Crystal  Symmetry  System  Method  Remark  Density of states within about 0.4 eV of the Fermi energy [states/eV per atom]
L12 Ir3Ti  -  titanium-site chromium, 1/8 substitution  optB88-vdW  -  0.697
NbSnTiZn  Pmmm  neutral missing tin atom, calculated in a cell of 32 atoms  r²SCAN  -  0.546
GaGeLaRh2  I4mm  gallium-site copper, 1/5 substitution  r²SCAN  -  0.488
HfS3SnTe  P3m1  -  r2SCAN+D3(BJ)  doubtful  0.219